First-principles data

With hybrid DFT (HSE06), we obtain for interstitial Ni in zinc-blende AlAs [F-43m] a nearest-neighbour Ni–As distance, charge state +1 of 2.48 Å and a nearest-neighbour Ni–As distance, charge state 0 of 2.39 Å.